First-principles data

Within hybrid DFT (HSE06), Rb3PdO2 (P41212) is found to have a calculated bandgap of 1.68 eV.
Within DFT (r2SCAN), CuMg2InSe4 (I-42m) is found to have a volume of 25.4 A^3/atom.
Within r2SCAN+rVV10, BaBiSnF7 (P212121) is found to have a volume of 16.0 A^3/atom.
Within r2SCAN+U, AlVO(BO3) (Pnma) is found to have an enthalpy of formation of -2.75 eV/atom.
SiCN2 (Pmn21) was studied in hybrid DFT (HSE06), where its calculated smallest direct band-gap energy E_g,dir equals 3.63 eV.
Within r2SCAN+rVV10, trifluoroarsine (Ama2) is found to have a calculated bandgap of 5.70 eV.
beta-lithium metagallate was studied in DFT (r2SCAN), where its net magnetization equals 0.00 μ_B/atom.
LaFeGa6 (P4/mmm) was studied in DFT (r2SCAN), where its B_0 equals 84 GPa.
Within DFT (r2SCAN), Ca2Y2O5 (Pbam) is found to have an enthalpy of formation of -3.51 eV/atom.
The (001) surface of Sc3RhC4 (Immm) was studied in DFT (r2SCAN), where its work function Φ equals 1.95 eV.
The (01-15) surface of BaIn2Sn2Sb2 (R-3m) was studied in r2SCAN+rVV10, where its surface energy equals 0.60 J/m^2.
Within DFT (r2SCAN), LaCu2Au4 (P212121) is found to have a volume of 18.4 A^3/atom.
BaHg2(AsO4)2 (P-1) was studied in DFT (r2SCAN), where its volume equals 14.3 A^3/atom.
Within DFT (r2SCAN), NiPd7 (Fm-3m) is found to have a shear modulus G of 62 GPa and an elastic modulus of 167 GPa.
Within DFT (r2SCAN), Sm5Co7BH9 (P4/nmm) is found to have a shear modulus G of 52 GPa and an elastic modulus of 131 GPa.
Cu2TaO4 (P21/c) was studied in r2SCAN+rVV10, where its D_calc equals 6.58 g/cm3, its energy above the lowest-energy combination of other phases equals 55 meV/atom and its atomisation energy per atom equals 5.85 eV/atom.
Within DFT (r2SCAN), Cs2ZrMoO6 (Fm-3m) is found to have a shear modulus G of 90 GPa and an elastic modulus of 227 GPa.
Ti2Fe3Si (P63/mmc) was studied in DFT (PBEsol), where its site magnetic moment (max.) equals 1.43 μ_B, its net magnetization equals 0.56 T, its magnitude of the spin polarization at the Fermi level equals 14 % and its min(E_non-FM) − E_FM equals 6 meV per magnetic atom.
Within BEEF-vdW, AgHf2Se4 (P2/m) (compare: mixture) is found to have a DFT formation energy E_form (BEEF-vdW) of -1.009 eV/atom, a σ(ΔE_f) over the BEEF-vdW ensemble of 0.113 eV/atom, an ensemble uncertainty of the reaction energy for formation from the competing phases of 34 meV/atom and a fraction of the ensemble in which it is lower in energy than the mixture of competing phases of 0.00 %.
Within DFT (r2SCAN), elpasolite-type Cs2KAgF6 is found to have a site magnetic moment (max.) of 0.96 μ_B, a net magnetization of 0.00 T and a min(E_non-FM) − E_FM of -3 meV per magnetic atom.
Within DFT (r2SCAN), Sc2TcO5 (P-1) is found to have a net magnetization of 0.00 μ_B/atom.
Within DFT (r2SCAN), CaGdTiNbO6 (Cc) is found to have a net magnetization of 0.50 μ_B/atom.
Within hybrid DFT (HSE06), strontium dibromide (Pnma) is found to have a calculated smallest direct band-gap energy E_g,dir of 5.64 eV.
Within DFT (r2SCAN), W3O5 (P-1) is found to have an enthalpy of formation of -1.87 eV/atom.